Computed values

When As-doped 4H-SiC (P6₃mc, 1.3×10²¹ cm⁻³, 2.78% of Si sites substituted) (r2SCAN cell dimensions of the dopant-free crystal, periodic neutral dopants, k site 4-fold coordinated by C, local point group 3m, spin-orbit effects excluded) is calculated with HSE06 on r2SCAN geometries (remark: not checked against measurements), the theoretical band gap of the undoped host is 3.137 eV.
We ran rev-vdW-DF2 with HSE06 band edges on a Siᵢ center in rutile (titanium(IV) oxide) (using elemental reference phases for the atomic chemical potentials) (remark: a lower state may be missing; not checked against measurements) and found that its formation energy with Fermi level in mid gap is -5.15 eV and its most stable charge with Fermi level in mid gap is 4 e.
When interstitial H next to interstitial H in HfSiO4 in I41/amd (charge 0, C2 symmetry, local vibrational mode: the 2nd highest of 2, mainly a rattling of the whole H2 molecule) is calculated with DFT-r2SCAN, the harmonic wavenumber is 1203 cm-1.
We ran transition-state theory on HSE06-D3(BJ)//r2SCAN+rVV10 on (cyclopentadienyl)tris(dimethylamido)hafnium adsorbed on a full inhibitor layer of 1,2,4-triazole (bound by triazole + OH* → C2H2N3* + H2O; 3.4 per nm²), less one molecule per cell, on amorphous SiO2 with 4.1 OH per nm² (1.45 nm² cell) (remark: not checked against measurements; one patch of a glass that a learned potential made; the slab has a lower form; with estimated vibrations) and found that its Arrhenius activation energy of molecular desorption (250 °C) is 0.87 eV, its log10 of the rate constant of molecular desorption in s⁻¹ (150 °C) is 8.7, its log10 of the rate constant of molecular desorption in s⁻¹ (250 °C) is 10.7 and its log10 of the rate constant of molecular desorption in s⁻¹ (350 °C) is 12.1.
When the reaction Hf* + 4 F* + HBr(g) → Hf vacancy + HfF3Br(g) + HF(g) at a top Hf atom (originally bonded to 6 F) on HfF₄(100) (1.52 nm² surface cell) is calculated with RPBE//r2SCAN+rVV10 (remark: r2SCAN+rVV10 missed its lab check on which materials etch), the overall reaction energy per atom removed is 1.02 eV.
When a V_Hf center in m-hafnium dioxide (total spin moment of 1 μB in the -1 charge state and 0 μB in the -2 charge state, with a metastable structure in the -1 charge state) is calculated with DD-r2SCAN (remark: one charge is never the lowest (negative U); such values missed their lab check), the emission width at 0 K (electron capture at charge -1) is 0.54 eV.
We ran optB88-vdW//r2SCAN+rVV10 on the reaction N-H* + Hf(NO3)4 → N-Hf(NO3)3* + HNO3 on β-Si3N4(0001) with 6.0 OH and 6.0 NH per nm² (1.50 nm² cell) (remark: r2SCAN+rVV10 missed its lab check on barriers; includes a surface proton's move; other bonds change too; the slab has a lower form) and found that its activation barrier (from the adsorbed state) is 2.13 eV.
When N on O's site in amorphous In-Ga-Zn oxide (In:Ga:Zn = 5:1:3) (at an O site originally bonded to Zn at 1.91 Å, Zn at 1.98 Å, In at 2.16 Å, In at 2.23 Å, Fermi level at the conduction band minimum, against ½N2 and ½O2) is calculated with DD-PBE0 (remark: a learned potential made the glass; not checked against measurements, and a related check on crystals missed; a single hole may be bound too weakly; one site in one model), the formation energy (charge 0) is 4.96 eV.
When an In atom (bonded to 5 O; to 6 O without the defect; 2.52 Å from the defect) at interstitial H (charge -1; as a hydroxyl; nearest metals Ga at 2.4 Å, Ga at 2.4 Å, In at 2.5 Å, In at 2.6 Å and Ga at 3.0 Å) in amorphous In-Ga-O with In:Ga = 1:5 is calculated with DFT-r2SCAN (remark: not checked against measurements; a learned potential made the glass; metals trap two of the electrons, and in HSE06 such forms are almost never as stable as charge +1; without the cell's charged background, about 0.2 eV higher per unit of positive charge; with the core hole its sign may differ), the initial-state In 1s binding-energy shift (relative to its element's mean in the defect-free film) is 0.33 eV and the initial-state In 1s binding-energy shift (relative to the same atom without the defect) is 0.37 eV.
When a pristine free-standing hexagonal SiO₂ bilayer with one Ar atom on it (at the saddle point for passage through the sheet) is calculated with r2SCAN+rVV10, the distance from the sheet's mid-plane is 2.09 Å, the Bader charge of Ar is -0.02 e, the shortest distance from the guest Ar to the sheet's O is 2.72 Å, the shortest distance from the guest Ar to the sheet's Si is 3.10 Å, the widening of the opening (mean in-plane move of the nearest atoms away from the guest) is 0.06 Å and the largest displacement of an atom of the sheet is 0.12 Å.
We ran HSE06-D3(BJ)//r2SCAN+rVV10 on the ligand transfer O* + BBr3 → O-BBr2* + Br*, which hands Br to a top Mo atom (originally bonded to 6 O) on clean (010)-oriented α-MoO₃ slab (1.29 nm² surface cell) (remark: not checked against measurements; the slab may be too thin) and found that its reaction energy (from the separated reactants to the product) is -0.14 eV.
We ran harmonic transition-state theory on RPBE//rev-vdW-DF2 on the reaction Al(C2H5)3* + TiCpCl3* → Al(C2H5)3Cl* + TiCpCl2* on Al-terminated γ-TiAl(110) (remark: may include the slab's own magnetism; only an estimate, as no saddle converged) and found that its log10 of the forward rate constant in s⁻¹ (200 °C, per site at unit coverages) is -1.8, its log10 of the forward rate constant in s⁻¹ (300 °C, per site at unit coverages) is 0.4, its log10 of the forward rate constant in s⁻¹ (400 °C, per site at unit coverages) is 1.9 and its log10 of the backward rate constant in s⁻¹ (300 °C, per site at unit coverages) is -5.6.